Simulation summary

amorphous indium zinc oxide with an atomic In:Zn ratio of 1:2, Zn atom (bonded to 4 O; 2.43 Å from the defect) at interstitial H (charge -1; as a hydroxyl; nearest metals Zn at 2.3 Å, Zn at 2.4 Å, In at 2.8 Å, Zn at 3.0 Å and In at 3.0 Å) by r2SCAN (remark: not checked against measurements; a learned potential made the glass; it may ionize in a larger cell; metals trap two of the electrons, and in HSE06 such forms are almost never as stable as charge +1; without the cell's charged background, about 0.2 eV higher per unit of positive charge; with the core hole its sign may differ) => initial-state contribution to the Zn 1s binding energy shift from the average over Zn atoms in the defect-free film -0.06 eV, Zn 1s binding energy shift in the initial-state approximation, relative to the same atom without the defect 0.20 eV
amorphous InGaZnO4 with 6.9 OH per nm², B atom (in BCl; bonded to Cl, and to 2 O of the surface) of the adsorbed product of the step O-H* + O-BCl2* → (O)2BCl* + HCl (earlier: BCl3 binds at O-H and loses Cl as HCl), coverage 0.86 per nm² by PBEsol ΔSCF on r²SCAN+rVV10 geometries (remark: its lab check passed, but had no case like this; one small patch, and a learned potential made the glass; the surface is metastable, as it has a lower form; the product may have lower forms) => E_B(B 1s) (adsorbate-free surface E_vac = 0, calibrated to one experimental line) 196.68 eV
a Ge dangling bond (backed by two Si and one Ge) near the interface of SiO2 on relaxed Si0.75Ge0.25(001), 1.4 Å into the Si0.75Ge0.25 from interface 1, total charge +1, reaction: Ge-H + H in a bond of the channel → bare Ge + H2 by HISS (remark: one path at one site in one model; the reactants have a lower arrangement; the same calculation in HSE06 missed its lab check) => E_a (forward) 0.90 eV, reaction energy, ΔE 0.00 eV
amorphous In-Ga-Zn-O (In:Ga:Zn = 1:4:1), O atom (bonded to 1 In and 3 Ga at 1.84 to 2.61 Å), defect-free, quenched sample 6 by HSE06 on r²SCAN geometries (remark: such values missed their lab check; a learned potential made the glass) => ¹⁷O quadrupolar coupling constant C_Q 3.34 MHz
amorphous In-Zn oxide (In:Zn = 1:3), O atom (bonded to 1 In and 3 Zn; 3.55 Å from the defect) at an O vacancy (charge 0; the missing O was bonded to 2 In and 1 Zn; nearest metals Zn at 1.2 Å, In at 1.9 Å, In at 2.1 Å, Zn at 3.2 Å and Zn at 3.4 Å) by r2SCAN (remark: not checked against measurements; a learned potential made the glass; with the core hole its sign may differ) => initial-state contribution to the O 1s binding energy shift from the average over O atoms in the defect-free film -0.04 eV, O 1s binding energy shift in the initial-state approximation, relative to the same atom without the defect -0.01 eV
wurtzite AlN in P63mc, Sb on N's site, charge +1, spin 1/2, about C3v symmetry, nucleus: N with 4 Al at 1.87 to 1.92 Å, 3.29 Å from the atom with the most spin, mean of 3 alike by r²SCAN on HSE06 geometries => C_Q(¹⁴N) 0.43 MHz, net spin within the atom's Voronoi cell 0.042 electrons
N substituting for O near the a-SiO2/a-InGaZnO4 interface, 1.3 Å into the amorphous InGaZnO4 from interface 1 by r2SCAN (remark: one site in one model; shallow levels aren't counted; includes a wider rearrangement of the stack; a lower state of another sort isn't counted; its depth differs with its charge) => q(E_F = E_VBM), a-InGaZnO4 5 e, most stable charge state when E_F lies at the CBM of a-InGaZnO4 -1 e
amorphous Hf2Si2O5N2, one Ar atom, at one cell's bottleneck, in a ring of 3 Hf, 1 Si, 3 N and 1 O atoms, centred 2.22 Å from the nearest atom of the undisturbed glass, closest contact Ar to N 2.50 Å, at the transition state by r²SCAN+rVV10 (remark: a learned potential made the glass) => maximum guest harmonic frequency in the frozen-host approximation 310 cm^-1, 2nd highest guest harmonic frequency in the frozen-host approximation 260 cm^-1
α-cristobalite SiO2(101) with 4.9 single silanols per nm², C atom (in C4H10AlO3; bonded to 3 H and C) of the adsorbed product of the step O-AlEt2* + O3 → O-AlEt(CH2CH2-OOOH)* (earlier: AlEt3 monomer binds at O-H and loses Et as C2H6), coverage 0.61 per nm² by PBEsol ΔSCF on r²SCAN+rVV10 geometries (remark: its lab check passed, but had no case like this; the product may have lower forms) => E_B(C 1s) (adsorbate-free surface E_vac = 0, calibrated to one experimental line) 290.06 eV
diamond (Fd-3m) with As on 0.781% of the C sites (1.4×10²¹ cm⁻³), periodic array of neutral dopants, at the undoped r2SCAN lattice, no spin-orbit coupling by TASK on r²SCAN geometries (remark: the same calculation in HSE06 missed its lab check) => calculated bandgap shift upon doping, measured between the host-like band edges -0.125 eV
product complex of the gas-phase ligand exchange Ir(Me-amd)(CO)2 + SiH2Cl2 → IrCl(CO)2 + SiH2ClN(C(CH3)(NCH3))(CH3), singlet; Me-amd: N,N'-dimethylacetamidinate by ωB97X-D3(BJ) => Si-N internuclear distance for the bond formed in going from reactants to products 1.76 Å, silicon-nitrogen bond order from Mayer analysis for the bond that the reaction forms 0.99
α-AlF3(01-12) at its sixfold site, ligand transfer F* + HCOOH → HCOO* + HF, which hands HCOO to a top Al atom (originally bonded to 6 F), 1.92 nm² cell by r²SCAN+rVV10 => ZPE correction to the adsorption energy before reaction 0.09 eV, reaction ZPE change, ΔZPE_rxn (separated products minus separated reactants) -0.03 eV
bare Pt(111) slab, F atom (in ClF; bonded to Cl) of reacted ClF3 (split into ClF (on Pt) and 2 × F (on Pt)), coverage 0.94 per nm² by RPBE ΔSCF on r²SCAN+rVV10 geometries (remark: not checked against measurements; other products may be lower) => ΔE_B(F 1s) + Φ(adsorbate-free surface), relative to the average over 3 F bonded to Cl in gaseous ClF3 -4.36 eV
gas-phase dissociation LaH(OEt)2⁺ (rearranged) → LaH(OEt)⁺ + OEt by ωB97M-V//ωB97X-D3(BJ) (remark: not checked against measurements; a structure keeps a stray imaginary mode) => dissociation energy at 0 K 2.97 eV
octafluorocyclobutane adsorbed on Ge(100)-(2×1), with one OH and one H on each dimer, and every OH on the same side of the row, coverage 0.78 per nm², intact by rev-vdW-DF2//r²SCAN+rVV10 (remark: not checked against measurements) => energy of adsorption, negative when adsorption is favorable -0.35 eV
C2H5(ads) on F-precovered Mo(110) with an F areal density of 10.7 × 10^14 cm⁻², 1.12 nm² cell by r²SCAN+rVV10//rev-vdW-DF2 (remark: the same calculation in rev-vdW-DF2 missed its lab check on clean surfaces; the layer rearranges into a higher form than its reference, and a lower one may exist; the layer has a lower arrangement that the search missed) => formation energy ΔE_f with respect to gaseous CH4 and H2 0.84 eV, change in adsorption energy relative to the clean surface (positive = weaker binding) 0.46 eV